baddeleyite-type HfO2, V_O–V_Hf complex by HSE06 (remark: the host may rearrange around v_Hf–v_O(+2); a lower state of v_Hf–v_O(+2) may be missing; the host may rearrange around v_Hf(0)) -> pairing energy for (V_Hf–V_O)^{2+} formed from V_Hf^{0} + V_O^{2+} (energy cost of separating the pair) 0.60 eV